First-principles data

Compound & Case & Theory & Remark & Result \\
\hline
α-cristobalite SiO$_{2}$(101) surface with 4.9 single silanol groups per nm² & N atom (bonded to 2 C and Ga; accepting an H bond from O; one of 2 alike) of intact adsorbed Ga(NMe2)3, adsorbate coverage of 0.61 per nm² & HSE06 ΔSCF on r2SCAN+rVV10 geometries & its lab check passed, but had no case like this; at best metastable, as a reacted form is lower & binding energy E$_{b}$ of the nitrogen 1s level with respect to the vacuum level of the surface without adsorbates (calibrated to one measured line) 404.10 eV \\
adsorbate-free β-Si$_{3}$N$_{4}$(0001) & surface N atom (bonded to 2 Si, and to Al of the adsorbate; 0.4 Å below the adsorbate-free surface's top heavy atom; one of 3 alike) beside reacted AlMe2Cl (split into Al (on N), 2 × CH3 (on Si) and Cl (on Si)), adsorbate coverage of 0.67 per nm² & r2SCAN ΔSCF on r2SCAN+rVV10 geometries & its lab check passed, but had no case like this; the surface is metastable, as it has a lower form; other products may be lower & binding energy E$_{b}$ of the nitrogen 1s level with respect to the vacuum level of the surface without adsorbates (calibrated to one measured line) 402.52 eV; N 1s CLS relative to the substrate component -0.12 eV; ΔBE_initial(N 1s) vs. substrate peak -0.06 eV; N 1s core-level shift from the substrate line (final-state part only) -0.06 eV \\